Computed values

formula & space group & case & method & thermal expansion anisotropy (α_max − α_min along the cell axes) from 300 K to 1800 K in MD with a universal potential [ppm/K] \\
\hline
Zr6SiSb2 & No. 189 & temperature: 1800 & PET-MAD & 4.7 \\